compound & space group & system & method & remark & γ$_{surf}$ [J/m^2] & observed \\
\hline
Fe6Ga & C2/m & (203) surface & r2SCAN & - & 2.34 & - \\
Ca3TeO6 & P21/c & (001) surface & r²SCAN+rVV10 & - & 1.46 & - \\
orthorhombic Hf$_{2}$ZrN$_{4}$ & No. 62 & (1 0 0) facet & r²SCAN+rVV10 & - & 2.00 & - \\
fcc Co & - & (2 1 1) facet & r2SCAN & - & 2.69 & Co (Fm-3m): mean surface energy = 1.95 J/m² (solid-vapour, near melting point) \\
CdGeO$_{3}$ ilmenite & - & (10$\bar{1}$1) facet & r2SCAN & - & 0.97 & - \\
monoclinic K$_{4}$P$_{2}$O$_{6}$·4H$_{2}$O & No. 9 & (1 1 $\bar{1}$) facet & r²SCAN+rVV10 & - & 0.44 & - \\
monoclinic Sc$_{6}$Te$_{2}$Se & No. 12 & (0 0 1) facet & r2SCAN & - & 0.86 & - \\
monoclinic CdS$_{2}$O$_{3}$·2H$_{2}$O & No. 14 & (0 0 1) facet & r²SCAN+rVV10 & - & 0.28 & - \\
orthorhombic LiAlTiO$_{4}$ & No. 74 & (1 1 0) facet & r2SCAN & may be polar & 1.34 & - \\
orthorhombic TiGe & No. 62 & (2 1 0) facet & PBEsol & - & 1.31 & - \\
CuHgTe2 & I-42d & (103) surface & r²SCAN+rVV10 & - & 0.41 & - \\
orthorhombic YCo$_{3}$ & No. 63 & (0 2 1) facet & r2SCAN & - & 1.77 & - \\
LaBi & Fm-3m & (100) surface & r2SCAN & - & 0.51 & - \\
Fe13Co3 & P4/mmm & (211) surface & r2SCAN & - & 2.74 & - \\
monoclinic CaPrNi$_{2}$O$_{6}$ & No. 11 & (1 2 $\bar{1}$) facet & r2SCAN & - & 1.26 & - \\
In2Si2O7 & C2/m & (20-1) surface & r²SCAN+rVV10 & - & 1.41 & - \\